CaAu intermetallic (space group #11) / DFT-PBE / density: 7.64 g cm⁻³ / decomposition energy ΔEd (compound minus competing phases): -42 meV atom⁻¹ / atomisation energy per atom: 3.30 eV/atom / N(EF): 0.45 per eV per atom
Si–NH–Si dimer bearing HO on the left Si atom and OH on the right / DFT-PBE / strain and steric energy: -0.36 eV per dimer
Bi2O2Te (space group #139) / r²SCAN+rVV10 / average volume per atom: 20.0 Å3/atom
In2Ba3O5Cl2(001) slab (space group #139) / HSE06, with the vacuum from r²SCAN+rVV10 / ionization energy (HSE06): 6.14 eV / HSE06 electron affinity of the most stable surface: 3.13 eV
GaAs with 50% GaSb, doped with 10^18.43 cm⁻³ Cd, grown at 500 °C with anion share 0.06 / HSE (33% exact exchange) defect energies with PBEsol corrections in mass action / log10 of the free hole concentration p in cm⁻³: 18.35
NbIO6 (space group P312) / r²SCAN+rVV10 / average volume per atom: 14.6 Å3/atom
NpB2 (space group P6/mmm) / DFT-PBE / net magnetic moment μ: 0.00 μB/atom; vs experiment: saturation moment per atom 0.1 μB (AlB2 type, approximate, magnetization)
tetragonal YOCl (space group P4/nmm) / hybrid DFT (HSE06) / calculated VBM–CBM gap: 6.42 eV
TiCl2 (titanium chloride) (space group #166) / HSE06+D3 / enthalpy of formation: -1.75 eV/atom; vs experiment: TiCl2 (P-3m1): formation enthalpy -513.8 kJ/mol (298 K)
ScHfNi2Pb2 intermetallic (space group #115), (001) surface plane / DFT (r2SCAN) (remark: on the second side of (001), nearest to Ni) / final-state energy for CH4 dissociation onto adjacent sites (r2SCAN): -0.67 eV
K4In2O3 (potassium indium oxide) (space group #12) / optB86b-vdW / calculated VBM–CBM gap: 0.68 eV
30 nm of Ge with 1×10²⁰ cm⁻³ Ga on 1×10¹⁷ cm⁻³ P, after 26 s at 700 °C / r²SCAN solubilities by mass action, with pair-diffusion equations / active surface doping concentration: 10.0 10¹⁹ cm⁻³